Task: estimate the optB88-vdW//rev-vdW-DF2 result for SiHCl<sub>3</sub>(ad) → SiHCl<sub>2</sub>(ad) + Cl(ad) on NiSi(111) (Ni/Si-terminated) with dmap precoverage 1.9 nm⁻² (1.54 nm² cell, dmap: 1-dimethylamino-2-propoxide) (remark: the same calculation in rev-vdW-DF2 missed its lab check on clean surfaces' barriers; the layer has a lower arrangement that the search missed; the clean surface was searched harder than the layer; the saddle is mainly another motion than the bond's breaking; the clean surface's cell may differ in width).
Answer: change in transition-state energy from the clean surface, with both energies relative to the gas -0.40 eV

Q: What does r2SCAN meta-GGA give for a Zn atom (bonded to 4 O; 3.38 Å from the defect) at interstitial H (charge -1; as H on metal; nearest metals Zn at 1.7 Å, Ga at 1.8 Å, Ga at 2.7 Å, Zn at 2.8 Å and Zn at 3.0 Å) in amorphous Ga-Zn oxide (Ga:Zn = 1:2) (remark: such values missed their lab check; a learned potential made the glass; usually not the lowest form at this charge; includes a lasting rearrangement of the glass)?
A: The ⁶⁷Zn quadrupole coupling constant (C_Q) is 14.9 MHz and the EFG asymmetry parameter η is 0.80.

Q: What does DFT (PBEsol) give for the band of the Si-O stretch of OH bonded to Si (mixed with the motion of the slab's own bonds; bend of OH bonded to Si; the higher in wavenumber of 2 such; 8 modes per cell) at the reacting site before the step O-MoOCl3* + H → O-MoOCl2* + HCl (earlier: MoOCl4 binds at O-H and loses Cl as HCl) on Q³ α-cristobalite SiO<sub>2</sub>(101) surface (4.9 SiOH nm⁻²) (1.6 nm² cell)?
A: The avg. bond length (stretching bonds) is 1.634 Å.

Task: estimate the r²SCAN ΔSCF result for a nearest-neighbor Si<sub>Hf</sub>–S<sub>O</sub> pair in monoclinic HfO<sub>2</sub> (charge 0, on the O site with 4 Hf at 2.14 to 2.25 Å, atom: S with 1 Si at 2.20 Å, 3 Hf at 2.50 to 2.61 Å and 4 O at 2.66 to 2.84 Å, part of the defect) (remark: such values missed their lab check, which had only other elements).
Answer: ΔE<sub>B</sub>(S 2p) relative to S_O (q = 0) 0.65 eV, initial-state contribution to the S 2p core-level shift relative to substitutional S on the O site in charge state 0 0.61 eV and core-hole screening contribution to the S 2p binding-energy shift with respect to substitutional S_O with charge 0 0.04 eV

Task: estimate the r²SCAN on r²SCAN+rVV10 geometries result for a surface Al atom (bonded to H and 9 Al; level with the adsorbate-free surface's top heavy atom) beside the adsorbed product of the step B2H6 → H* + B2H5* (B2H6 dissociates at its B-H bond) on uncovered (111) face of aluminum (coverage 0.91 per nm²) (remark: the product may have lower forms).
Answer: Bader atomic charge q(Al) in the electronic ground state 0.37 e and Al Bader charge (core-hole state, incl. hole charge) -1.01 e

Q: What does rev-vdW-DF2 give for MoI<sub>4</sub>* → MoI<sub>3</sub>* + I* on Cl-precovered, Si-terminated Mo<sub>3</sub>Si(110) (7.4 Cl/nm²) (1.35 nm² cell) (remark: this method missed its lab check on clean surfaces' barriers; the layer rearranges into a higher form than its reference, and a lower one may exist)?
A: The transition-state energy relative to the adsorbed reactant is 0.31 eV.

Q: What does r²SCAN+rVV10//rev-vdW-DF2 give for IrCl(CO)<sub>3</sub>* → Ir(CO)<sub>3</sub>* + Cl* on Ir(111) already carrying 15.5 × 10¹⁴ Zn adatoms/cm² (1.03 nm² cell) (remark: the same calculation in rev-vdW-DF2 missed its lab check on clean surfaces' barriers; it may split as it lands; DFT didn't follow the whole path)?
A: The transition-state energy relative to the adsorbed reactant is 0.19 eV.

Q: What does rev-vdW-DF2 give for MoCl<sub>5</sub> adsorbed on Al-precovered Mo(321) with 5.4 Al atoms per nm² (1.11 nm² cell) (remark: it may split as it lands)?
A: The shortest Mo(adsorbate)–Mo(surface) bond length is 2.74 Å, the minimum adsorbate–surface Mo–Al distance is 2.78 Å, the minimum adsorbate–surface Cl–Mo distance is 2.38 Å, the minimum adsorbate–surface Cl–Al distance is 2.25 Å and the longest Mo-Cl bond length in the adsorbate is 2.72 Å.

Q: What does rev-vdW-DF2//r²SCAN+rVV10 give for the reaction Si2H6(g) → SiH3* + SiH3* (dissociative adsorption; SiH3 goes to the In adatom and SiH3 to the In rest atom) at an adatom and the nearest rest atom (bare In and bare In) on InN (0001) surface, 2×2, In adatoms, otherwise adsorbate-free (1.30 nm² cell) (remark: r2SCAN+rVV10 missed its lab check on barriers; a lower path may exist; its electronic state is in doubt)?
A: The transition-state energy relative to the separated reactants is 0.50 eV and the energy barrier of the reverse step is 1.17 eV.

Task: estimate the LAK on r²SCAN geometries result for an O atom (bonded to 2 In and 1 Ga; 3.27 Å from the defect) at an O vacancy (charge 0; the missing O was bonded to 1 In and 2 Ga; nearest metals In at 1.5 Å, Ga at 1.8 Å, Ga at 2.5 Å, Ga at 3.0 Å and Ga at 3.6 Å) in a-In-Ga-O (cation ratio In:Ga = 1:1) (remark: such values missed their lab check; a learned potential made the glass).
Answer: electric quadrupole coupling constant C_Q of the O-17 nucleus 4.30 MHz

Q: What does r²SCAN ΔSCF on r²SCAN+rVV10 geometries give for a C atom (in C3H9Si; bonded to 3 H and Si; one of 3 alike) of the adsorbed product of the step SiMe3(NMe2) → SiMe3* + NMe2* on uncovered (111) face of gold (coverage 0.86 per nm²) (remark: not checked against measurements; the real surface's full reconstruction is left out; the product may have lower forms)?
A: The core-level C 1s binding-energy shift (relative to C bonded to 3 H and Si in gaseous SiMe3(NMe2), after adding the adsorbate-free surface's work function) is -0.92 eV, the initial-state term of the carbon 1s core-level shift (CLS) after adding the adsorbate-free surface's work function, taking carbon bonded to 3 H and Si in an isolated (CH₃)₃SiN(CH₃)₂ molecule as zero is 1.11 eV and the final-state contribution to the C 1s core-level shift relative to C bonded to 3 H and Si in gas-phase SiMe3(NMe2) (work function of the adsorbate-free surface added) is -2.03 eV.

Q: What does r²SCAN-D4/SMD//B3LYP-D4 give for Si–O scission in Si(OH)F<sub>2</sub>-OH by H<sub>2</sub>PO<sub>4</sub>⁻(aq) (3 further explicit waters, etchant at 1 mol/L, associative path) (remark: this method missed its lab check)?
A: The effective activation Gibbs energy at 25 °C (maximum rise above the lowest preceding minimum, reactants included) is 42.1 kJ mol⁻¹ and the common logarithm of the transition-state theory (TST) rate per bond per second in 1 molar etchant at 25 °C is 5.4.

Q: What does DFT (PBEsol) give for an added Cl atom in Al3Hf (I4/mmm) (having taken the site of one Al, which it pushed off, D022 structure) (remark: not checked against measurements; may not be converged with the cell's size)?
A: The ΔE<sub>f</sub> relative to the most stable Cl site (Al-rich limit set by E<sub>f</sub> = 0 for a native defect) is 1.12 eV, the ΔE<sub>f</sub> relative to the most stable Cl site (Hf-rich limit set by E<sub>f</sub> = 0 for a native defect) is 1.40 eV and the formation energy relative to the most stable Cl site, at the midpoint of the chemical potential range is 1.03 eV.

Task: estimate the r²SCAN+rVV10 result for SiH3(NMe2) adsorbed on bare 4H-SiC(11-20) (coverage 0.93 per nm², intact) (remark: at best metastable, as a reacted form is lower in r2SCAN+rVV10).
Answer: total Bader charge summed over the adsorbate atoms, net of nuclear charge -0.05 e and vacuum level shift ΔE<sub>vac</sub> due to adsorption -1.37 eV

Task: estimate the PBE0-D3(BJ)//ωB97X-D3(BJ) result for the reaction of MoO(NH<sub>2</sub>)<sub>2</sub>Cl<sub>2</sub> with NH<sub>3</sub> to form MoO(NH<sub>2</sub>)<sub>3</sub>Cl and HCl in the gas phase (remark: the same calculation in ωB97M-V missed its lab check on activation energies; a lower saddle may exist).
Answer: TS enthalpy at 298 K relative to separated reactants (singlet pathway, step 2 of 2) 24.6 kJ mol⁻¹

Q: What does DD-RSH-CAM give for As<sub>Mg</sub> in Mg1 O2 Zn1 (Pmc2<sub>1</sub>, orthorhombic) (an ordered alloy) (remark: this charge state isn't settled)?
A: The d<sub>min</sub>(As–O), q = +3 is 1.68 Å, the As off-site displacement, q = +3 is 0.05 Å, the d<sub>min</sub>(As–O), q = +1 is 1.78 Å and the As off-site displacement, q = +1 is 0.04 Å.